Computed values

| compound | symmetry | system | functional | remark | result |
|---|---|---|---|---|---|
| cubic MoSI | #216 | (100)-oriented surface | HSE06, with the vacuum from r2SCAN+rVV10 | - | ionization energy (HSE06) 5.44 eV; HSE06 electron affinity of the most stable surface 3.56 eV |
| CeSbH | P63/mmc | (10-11) surface | r2SCAN+rVV10 | may be polar | surface energy per unit area 1.10 J/m² |
| tetragonal La3O4I | #123 | - | r2SCAN+rVV10 | - | formation energy from the elements -3.49 eV per atom |
| BeTe | P42/mnm | - | hybrid DFT (HSE06) | - | total magnetic moment per atom 0.00 μB per atom |
| rhombohedral YbAgO2 | #166 | - | DFT (r2SCAN) | - | formation energy from the elements -2.24 eV per atom |
| PdS6Cl2 | P21/c | - | an optimally tuned hybrid (PBE-based, with a spin-orbit correction) | - | calculated difference between the minimum direct gap and the fundamental gap with the optimally tuned hybrid functional 0.06 eV |
| BaCu2Te2 | Pnma | - | r2SCAN+rVV10 | - | total magnetic moment per atom 0.00 μB per atom |
| tetragonal CsFeF4 | #123 | - | DFT (r2SCAN) | - | maximum atomic magnetic moment μ_max 3.94 Bohr magnetons; Js 0.00 T; energy change from FM to the most stable non-FM ordering -145 meV per magnetic atom |